Computed values

Formula & Symmetry & Method & Remark & Pugh's ratio B/G & Longitudinal elastic wave velocity (v_l) [km s⁻¹] & Shear-wave speed c_s [km s⁻¹] & Debye velocity [km s⁻¹] & Debye characteristic temperature [K] & Minimum lattice thermal conductivity [W/mK] \\
\hline
SrRh6Sn6 & Immm, no. 71 & r2SCAN & metallic, and in good metals electrons carry most of the heat & 1.85 & 5.02 & 2.81 & 3.13 & 351 & 0.84 \\
Y3Pd4Ga4 & Immm & r2SCAN & metallic, and in good metals electrons carry most of the heat & 5.12 & 4.19 & 1.65 & 1.87 & 209 & 0.59 \\
NaMn5S8 & P1, no. 1 & r2SCAN & - & 1.72 & 4.38 & 2.51 & 2.78 & 309 & 0.73 \\
TiMo2NiP4 & P-3m1 & r2SCAN & metallic, and in good metals electrons carry most of the heat & 1.67 & 7.41 & 4.28 & 4.75 & 585 & 1.5 \\